Computed values

* hexagonal Sn3IrRh2Mg3 (No. 189), recoil-free γ-ray resonance absorption by iridium-193: r2SCAN quadrupole splitting (Ir) 3.82 mm/s, field gradient Vzz (Ir) 24.8 ×10²¹ V/m², field gradient's asymmetry (Ir) 0.00
* cubic Ir3Mg3Si8 (No. 216), recoil-free γ-ray resonance absorption by iridium-193: r2SCAN quadrupole splitting (Ir) 0.96 mm/s, field gradient Vzz (Ir) 5.69 ×10²¹ V/m², field gradient's asymmetry (Ir) 0.79
* tetragonal IrRh3Ba2Ge4 (No. 115), recoil-free γ-ray resonance absorption by iridium-193: r2SCAN quadrupole splitting (Ir) 1.59 mm/s, field gradient Vzz (Ir) 10.3 ×10²¹ V/m², field gradient's asymmetry (Ir) 0.00
* Ba3Au2In (P4/mmm), 197Au Mössbauer spectrum: r2SCAN quadrupole splitting (Au) -0.07 mm/s, field gradient Vzz (Au) -0.68 ×10²¹ V/m², field gradient's asymmetry (Au) 0.00
* tetragonal PdIrCo2 (No. 123), recoil-free γ-ray resonance absorption by iridium-193: r2SCAN quadrupole splitting (Ir) 0.38 mm/s, field gradient Vzz (Ir) 2.44 ×10²¹ V/m², field gradient's asymmetry (Ir) 0.00
* CaTiTaIr2 (I-4m2), 193Ir Mössbauer spectrum: r2SCAN quadrupole splitting (Ir) -4.03 mm/s, field gradient Vzz (Ir) -25.9 ×10²¹ V/m², field gradient's asymmetry (Ir) 0.22
* hexagonal AuNb4C3 (No. 194), recoil-free γ-ray resonance absorption by gold-197: r2SCAN quadrupole splitting (Au) -3.61 mm/s, field gradient Vzz (Au) -34.1 ×10²¹ V/m², field gradient's asymmetry (Au) 0.00
* trigonal IrMgBaO6 (No. 149), recoil-free γ-ray resonance absorption by iridium-193: r2SCAN quadrupole splitting (Ir) -5.49 mm/s, field gradient Vzz (Ir) -35.5 ×10²¹ V/m², field gradient's asymmetry (Ir) 0.13
* tetragonal ZnAu2 (No. 139), recoil-free γ-ray resonance absorption by gold-197: r2SCAN quadrupole splitting (Au) 0.35 mm/s, field gradient Vzz (Au) 3.28 ×10²¹ V/m², field gradient's asymmetry (Au) 0.00
* hexagonal Ir3RhFe3 (No. 176), recoil-free γ-ray resonance absorption by iridium-193: r2SCAN quadrupole splitting (Ir) 0.31 mm/s, field gradient Vzz (Ir) 1.92 ×10²¹ V/m², field gradient's asymmetry (Ir) 0.53
* orthorhombic AlGaAuNb (No. 47), recoil-free γ-ray resonance absorption by gold-197: r2SCAN quadrupole splitting (Au) 3.06 mm/s, field gradient Vzz (Au) 28.3 ×10²¹ V/m², field gradient's asymmetry (Au) 0.34
* tetragonal Ga4Au3IrCa2 (No. 115), recoil-free γ-ray resonance absorption by iridium-193: r2SCAN quadrupole splitting (Ir) -0.20 mm/s, field gradient Vzz (Ir) -1.30 ×10²¹ V/m², field gradient's asymmetry (Ir) 0.00